{"formula": "neutral Fe atom interacting with a neutral As atom in vacuum", "case": "lowest electronic state found, relative to the separated-atom limit", "xc": "scalar-relativistic Hartree-Fock", "remark": "not checked against measurements", "interaction energy at a separation of 0.25 Å [eV]": 8981.9, "interaction energy at a separation of 0.3 Å [eV]": 5861.4, "interaction energy at a separation of 0.35 Å [eV]": 4020.2, "interaction energy at a separation of 0.4 Å [eV]": 2709.1, "interaction energy at a separation of 0.45 Å [eV]": 1880.4, "interaction energy at a separation of 0.5 Å [eV]": 1349.1}